Simulation summary

With PBEsol on rescaled r2SCAN geometries, we obtain for a suspended (110)-oriented film, 1.09 nm in thickness, of cubic iridium (Ir) (space group Fm3̄m, No. 225) (slab of 8 atomic layers, ordered F adlayer (9.5 atoms/nm²) on the top surface, 300 K, transport along [11̄0]) (remark: not checked against measurements; functionals differ widely on its moments) a ballistic conductance per width of 18.8 G₀/nm, a ballistic conductance per cross-sectional area of 1.35 ×10¹⁵ S/m², a ratio to the bulk's ballistic conductance per area of 0.659 and a ratio to the bulk's conductivity (at the same constant relaxation time) of 0.458.
Calculations on a suspended (112̄0)-oriented film, 1.78 nm in thickness, of hexagonal molybdenum phosphide (MoP) (space group P6̄m2, No. 187) (11-layer slab at 300 K, current in the [11̄00] direction) with RPBE on rescaled r2SCAN geometries (remark: not checked against measurements; functionals differ widely on its moments) yield a ballistic conductance per width (Fermi level shifted by -0.2 eV) of 7.94 G₀/nm, a ballistic conductance per width (Fermi level shifted by -0.1 eV) of 8.47 G₀/nm, a ballistic conductance per width (Fermi level shifted by +0.1 eV) of 7.96 G₀/nm and a ballistic conductance per width (Fermi level shifted by +0.2 eV) of 6.68 G₀/nm.